DFT results

orthorhombic LaN₅Si₃ (space group P2₁2₁2₁, #19) was studied in hybrid DFT (HSE06), where its high-frequency dielectric constant equals 4.75, its refractive index equals 2.18, its optical anisotropy Δn equals 0.016, its sub-bandgap reflectance equals 0.138 and its high-frequency polarizability α∞ equals 14.2 Å³ per formula unit.

Within hybrid DFT (HSE06), K4ZnP2 (space group R-3m) is found to have a high-frequency dielectric constant of 4.15, a refractive index of 2.04, an optical anisotropy Δn of 0.272, a sub-bandgap reflectance of 0.117 and a high-frequency polarizability α∞ of 28.7 Å³ per formula unit.